* Al<sub>3</sub>AuHgNiPd<sub>3</sub> [No. 38]: r2SCAN meta-GGA E<sub>form</sub> -0.62 eV per atom
* BPd<sub>9</sub> [No. 162]: r2SCAN meta-GGA E<sub>form</sub> -0.13 eV per atom